Simulation summary

Q: What does rev-vdW-DF2 give for the reaction Ru(chd)(CO)3* → Ru(chd)(CO)2* + CO* on Ru(0001) precovered with 1.3 chd per nm² (1.59 nm² cell, chd: 1,3-cyclohexadiene) (remark: this method missed its lab check on clean surfaces' barriers; the search may have missed a lower arrangement of the layer)?
A: The reaction barrier measured from the adsorbed reactant is 0.36 eV, the transition-state energy relative to the gas-phase reactant is -3.33 eV and the ΔΔE_TS (covered − clean, each vs. gas phase) is 0.20 eV.

Task: estimate the B2GP-PLYP-D3(BJ)//ωB97X-D3(BJ) result for gaseous RuBr3⁺ (triplet, cation of: ruthenium tribromide) (remark: a ground state's spin is unsure).
Answer: E_elec(S = 2) − E_elec(S = 1) 0.09 eV

Q: What does GGA-PBEsol give for randomly placed Al atoms on Sc sites in Al3Sc in Pm-3m (2.9 per 100 lattice sites, or 12% of the Sc sites)?
A: The crystallographic density D_x is 3.04 g/cm3 and the volume change relative to the perfect crystal with the same number of lattice sites (uncertainty at least 0.5 percentage points) is -0.2 %.

Task: estimate the r2SCAN+rVV10 result for an isolated slab with 5 metal-atom layers built from bulk antipolar Pbca HfO2 in the (211) orientation (indexed on a 10.0 × 5.2 × 5.0 Å cell, at +1.5% biaxial strain, bare) (remark: not checked against measurements).
Answer: CN_eff (cation layer 1 from the surface, two-face average) 5.6, CN_eff (cation layer 2 from the surface, two-face average) 6.8 and CN_eff (cation layer 3 from the surface, two-face average) 6.8

Task: estimate the r²SCAN result for In-site-doped InAs (F-43m) with 2.8×10²⁰ Ge atoms per cm³ (1.56% of that sublattice) (periodic array of neutral dopants, at the undoped r2SCAN+rVV10 lattice, site symmetry -43m) (remark: not checked against measurements).
Answer: average Ge nearest-neighbor distance 2.515 Å, off-site displacement of the germanium atom 0.00 Å and average nearest-neighbor distance of the replaced atom in the undoped crystal 2.634 Å

Task: estimate the transition-state theory with Eckart tunneling on PW6B95-D3(BJ)//ωB97X-D3(BJ) result for the ligand redistribution BCl3(g) + Zn(C2H5)2(g) → BCl2CH2CH3(g) + Zn(C2H5)Cl(g) (remark: not checked against measurements).
Answer: log₁₀ of the rate coefficient in cm³ molecule⁻¹ s⁻¹ at 100 °C in the high-pressure limit -17.0, log₁₀ of the rate coefficient in cm³ molecule⁻¹ s⁻¹ at 200 °C in the high-pressure limit -16.6, log₁₀ of the rate coefficient in cm³ molecule⁻¹ s⁻¹ at 300 °C in the high-pressure limit -16.3 and log₁₀ of the rate coefficient in cm³ molecule⁻¹ s⁻¹ at 400 °C in the high-pressure limit -16.0

Task: estimate the rev-vdW-DF2 result for the Mo(CH3NCH2) adsorbate on the mixed molybdenum/nitrogen termination of beta-Mo2N(001).
Answer: d(Mo–N) in the adsorbate 2.08 Å and d(C–N) in the adsorbate 1.47 Å

Task: estimate the r²SCAN result for Ge in #227 (under a constant hydrostatic pressure of 4 GPa, in tension along [100], other stresses relaxed, stress and strain counted from the hydrostatic state) (remark: not checked against measurements).
Answer: ideal tensile strength (ITS, first local maximum in true stress) 20.6 GPa and engineering strain at the peak of the tensile stress–strain curve 25 %

Q: What does r2SCAN on r2SCAN+rVV10 geometries give for a Ga atom (bonded to 3 C) of gaseous tris(tert-butyl)gallium (Ga(tBu)3) (isolated molecule)?
A: The ground-state partial charge on Ga from Bader analysis is 1.16 e and the q_Bader(Ga) with the core hole (hole charge included) is 1.36 e.

Q: What does scalar-relativistic r2SCAN give for an isolated pair of neutral Rh and I atoms (lowest electronic state found, spin-unrestricted)?
A: The net unpaired electron count at an internuclear distance of 0.9 Å is 0.00, the net unpaired electron count at an internuclear distance of 1 Å is 0.00, the net unpaired electron count at an internuclear distance of 1.1 Å is 0.00, the net unpaired electron count at an internuclear distance of 1.2 Å is 0.00, the net unpaired electron count at an internuclear distance of 1.3 Å is 2 and the net unpaired electron count at an internuclear distance of 1.4 Å is 2.

Q: What does PBE0-D3(BJ) give for gaseous CoF3?
A: The R(Co-F), central atom-ligand is 1.716 Å, the IAO atomic charge at the Co centre is 1.82 e and the Bader charge of the central Co atom is 1.83 e.

Task: estimate the LC-ωPBE-D3(BJ)/SMD//B3LYP-D4 result for acid hydrolysis of the P–O bond in PO(OH)2-OPO(OH)2 (a cluster model of phosphosilicate glass) by H3O⁺ in aqueous solution (3 further explicit waters, etchant at 1 mol/L, associative path) (remark: this method missed its lab check; probably too high, as the hydronium must stay beside the bond).
Answer: effective activation Gibbs energy at 25 °C (maximum rise above the lowest preceding minimum, reactants included) 83.5 kJ mol⁻¹ and log₁₀(k_TST/s⁻¹) per bond (25 °C, [etchant] = 1 M) -1.8

Q: What does RPBE//r2SCAN+rVV10 give for the removal of one surface atom as H2O(g) on rearranged form of amorphous InGaZnO4 with OH, after adsorbing 1.7 HF per nm² (1.16 nm² cell) (remark: not checked against measurements; a rebuilt layer, which a real surface needn't reach; an upper bound; one patch of a glass that a learned potential made)?
A: The ΔE_rem (minimum over sites found, any ligands supplied by the surface) is 1.62 eV.

Q: What does HSE06 on r2SCAN geometries give for a Ga atom (with a share of the trapped electrons; neighbours O at 1.82, 1.91 and 1.92 Å; nearest metal In at 2.69 Å; 1.37 Å from the defect) at an O vacancy (charge 0; the missing O was bonded to 1 In, 1 Ga and 1 Zn; nearest metals Ga at 1.4 Å, Zn at 2.0 Å, In at 2.0 Å, In at 3.3 Å and Zn at 3.4 Å) in amorphous oxide with a metal composition of In:Ga:Zn = 2:3:1 (remark: such values missed their lab check; a learned potential made the glass)?
A: The nuclear quadrupole coupling constant C_Q of ⁷¹Ga is 27.5 MHz and the quadrupolar asymmetry parameter η_Q is 0.49.

Task: estimate the optB88-vdW//rev-vdW-DF2 result for SiF2CH3(ads) → CH3(ads) + SiF2(ads) on Mo3Si(110) with Si termination (remark: the same calculation in rev-vdW-DF2 missed its lab check).
Answer: reaction barrier measured from the adsorbed reactant 0.79 eV

Task: estimate the r²SCAN result for an O atom (bonded to 3 Zn at 1.83 to 1.95 Å) in Ga-Zn-O in the amorphous phase (Ga:Zn at. ratio 1:5) (defect-free, quenched sample 1) (remark: such values missed their lab check; a learned potential made the glass).
Answer: oxygen-17 quadrupolar coupling C_Q 6.36 MHz and quadrupolar asymmetry parameter η_Q 0.23

Q: What does harmonic transition-state theory on r2SCAN+rVV10//rev-vdW-DF2 give for the reaction Rh(CH2CHCHCH2)(Cp)* → Rh(cyclo[CCHCHCHCH])(CH2CHCHCH2)* + H* on Rh(211) (remark: the same calculation in rev-vdW-DF2 missed its lab check on barriers; the slab's lower magnetic state isn't used)?
A: The log10 of the forward rate constant in s⁻¹ at 200 °C is 8.5, the log10 of the forward rate constant in s⁻¹ at 300 °C is 9.3, the log10 of the forward rate constant in s⁻¹ at 400 °C is 9.8, the log10 of the reverse rate constant in s⁻¹ at 300 °C, per site at unit coverages is -0.7 and the log10 of the reactive sticking coefficient at 300 °C is 0.0.

Task: estimate the binary-encounter-Bethe (BEB) theory on Hartree-Fock orbitals with an ωB97M-V threshold result for gaseous PdCpF (name: (cyclopentadienyl)fluoropalladium) (remark: not checked against measurements; Hartree-Fock's electronic state may differ from DFT's; a ground state's spin is unsure).
Answer: maximum total electron-impact ionization cross section 15.4 Å² and incident electron energy at maximum ionization cross section 86 eV

Task: estimate the harmonic transition-state theory on optB88-vdW//rev-vdW-DF2 result for acac ligand loss from AlH2(acac)* to give AlH2* and acac* on RhAl(110) with Al/Rh termination (acac: acetylacetonate) (remark: the same calculation in rev-vdW-DF2 missed its lab check on barriers; the barrier may be too low, as DFT didn't follow the whole path).
Answer: log10 of the forward rate constant in s⁻¹ at 200 °C -23.7, log10 of the forward rate constant in s⁻¹ at 300 °C -17.2, log10 of the forward rate constant in s⁻¹ at 400 °C -12.6, log10 of the reverse rate constant in s⁻¹ at 300 °C, per site at unit coverages -3.2 and log10 of the reactive sticking coefficient at 300 °C -8.5

Q: What does ωB97M-V//r2SCAN+rVV10 give for the reaction GeH2(g) + Cl* → GeH2Cl* (insertion in a surface bond) at a surface Ge atom next to Ge on chlorine-covered silicon (001) 2×1 surface (2.36 nm² cell) (remark: not checked against measurements; a barrierless path may exist)?
A: The energy barrier measured from the adsorbed state is 0.11 eV, the transition-state energy relative to the separated reactants is -0.36 eV, the reverse activation energy is 1.78 eV and the E_a,overall (largest energy increase from any state to a later one) is 0.11 eV.

Task: estimate the r2SCAN+rVV10 result for HfO2 in the tetragonal P42/nmc structure with Ca replacing 3.12% of the cations, charge-balanced by vacancies on 1.56% of the O sites (clamped to the polar phase's (001) plane at 0% biaxial strain, in its own lowest orientation, one quasi-random Hf31CaO63 cell).
Answer: volume per cation 33.26 Å3 and mean in-plane stress (tensile positive) 0.4 GPa

Task: estimate the optB88-vdW on rev-vdW-DF2 geometries result for an ordered monolayer of the thiol C6HF5S (R-SH → RS* + ½ H2, R = pentafluorophenyl) on pristine (111) facet of Cu (remark: this kind of calculation missed its lab check; without the metal adatoms that real thiolates bind).
Answer: grafting density giving the lowest per-molecule energy (of 2.6, 3.04 and 3.64) 3.04 molecules/nm²

Task: estimate the r²SCAN result for yttrium molybdenum selenide (YMo6Se8) in #148.
Answer: hexagonal lattice constant a 9.518 Å and cell dimension c referred to hexagonal axes 11.822 Å

Q: What does r2SCAN+rVV10 give for a freestanding (010)-oriented brookite (Pbca) TiO2 film 3 cation layers thick (indexed on a 9.2 × 5.4 × 5.1 Å cell, bare) (remark: not checked against measurements)?
A: The layer-averaged bond length for cation layer 1 (layer 1 outermost, both faces averaged) is 1.869 Å and the layer-averaged bond length for cation layer 2 (layer 1 outermost, both faces averaged) is 1.924 Å.